| Compound | Space group | System | Theory | Remark | Result | expt. |
|---|---|---|---|---|---|---|
| Mg2GeO4 | No. 122 | (001) plane strained biaxially by -1.5% | SCAN | - | calculated smallest direct gap 3.970 eV | Mg2GeO4 (spinel, Fd-3m): optical gap 5.1 eV (film, spectroscopic ellipsometry) |
| RuNi3Ge2Si2 | No. 38 | under uniaxial strain of +2% in the [010] direction | r²SCAN | - | density of states within about 0.2 eV of the Fermi level 0.176 states/eV per atom; energy relative to the unstrained cell 1.358 meV/atom; uniaxial stress, positive in tension 2.146 GPa | - |
| ordered Si0.5Sn0.5 | No. 82 | - | PBEsol | - | volume 27 Å³/atom | - |
| Y4Bi2Se9 | No. 2 | constrained to the Bi2Sb4Se9 lattice | GW (G0W0@r2SCAN) | - | calculated band gap 2.4 eV | - |
| CoNi4Al5 | No. 156 | (0001) plane strained biaxially by -2.4% | LDA | - | net moment 0.1 μB/atom | - |
| WPtNi2Al4 | No. 160 | - | HSE06 | - | volume 13 Å³/atom | - |
| Mo3S5Se | R3 | - | B3LYP | - | calculated smallest direct gap 1.554 eV | - |
| RaVF6 | No. 166 | - | r²SCAN | - | net moment 0.1 μB/atom | - |
| PbSbAsO6 | No. 149 | - | DD-RSH-CAM | - | calculated band gap 4.4 eV | - |
| Hf4S5Te3 | P3m1 | - | HSE06+D3(BJ) | - | calculated band gap 0.0 eV | - |
| Fe2Al3 | P-3m1 | - | PBEsol | not the ground state | bulk modulus 120 GPa | - |
| Cd3Zn2Se4Te | Imm2 | - | r2SCAN+D3(BJ)-ATM+SOC | - | volume 27 Å³/atom | - |
| Sc2HfZr2Co2 | P1 | +1% uniaxial strain along [100] | r²SCAN | - | longest distance from Zr to its first shell of neighbours 2.786 Å; mean transverse strain -0.327 % | - |
| C14H16N2Se6 | No. 2 | external pressure of 4 GPa | PET-MAD-S 1.6+D3(BJ) (machine-learned potential) | - | volume 10 Å³/atom | - |
| A15 Mo3Si | Pm-3n | - | r²SCAN | - | energy of formation -0.3 eV/atom | formation enthalpy -113 kJ/mol |
| Ba2Ag4InGe3 | No. 115 | - | PBEsol | - | energy of formation -0.3 eV/atom | - |
| MoAs | P63/mmc | - | PET-OMat-S (machine-learned potential) | - | energy of formation -0.2 eV/atom | - |
| PtPd2Ni6 | No. 12 | - | HSE06 | doubtful: it includes the strain energy of another functional's geometry | energy of formation -0.2 eV/atom | - |
| TiSiO4 | No. 88 | under uniaxial strain of +4.5% in the [110] direction | PBEsol | doubtful | hole mass (harmonic mean over directions) 3.020 m_e | - |
| LaAg5Se4 | C2/m | -1.6% biaxial strain in the (100) plane | SG4 | - | volume 23 Å³/atom | - |
| Re3Se2Te4 | No. 187 | - | r2SCAN+rVV10 | - | volume 25 Å³/atom | - |
| Zr2VAu | No. 123 | - | SCAN | - | calculated band gap 0.0 eV | - |
| Na2AgAuTe2 | P-6m2 | - | MS0 | - | volume 26 Å³/atom | - |
| In4NSb3 | No. 160 | - | r²SCAN | - | density 5.793 g/cm³; mean distance to the nearest neighbour 2.587 Å; lattice constant a 4.376 Å; lattice constant c 43.48 Å; mean distance from the N site to its 4 nearest neighbours 2.460 Å | - |
| Cu2SnTe3 | No. 44 | external pressure of 2 GPa | PBEsol | - | volume 27 Å³/atom | - |
| VRh8 | No. 139 | external pressure of 6 GPa | PBEsol | - | density of states within about 0.2 eV of the Fermi level 1.051 states/eV per atom | - |
| Na2UO4 | Pbam | +3% shear strain between [010] and [100] | HSE06 | - | calculated band gap 3.9 eV | - |
| Ru8Si | I4/mmm | - | optB88-vdW | doubtful: it includes the strain energy of another functional's geometry | energy of formation 0.0 eV/atom | - |
| Ta6GaSi | No. 187 | - | PBEsol | - | volume 17 Å³/atom | - |
| LaScP2 | No. 166 | constrained to the LaYP2 lattice | r²SCAN | - | mean distance to the nearest neighbour 2.889 Å; mean distance from the Sc site to its 6 nearest neighbours 2.836 Å | - |
| Co5Pd4Ni | No. 156 | under uniaxial strain of -2% in the [1-100] direction | PBEsol | doubtful | net moment 1.1 μB/atom | - |
| Sc2Mo2BC2 | No. 1 | - | r²SCAN | - | volume 13 Å³/atom | - |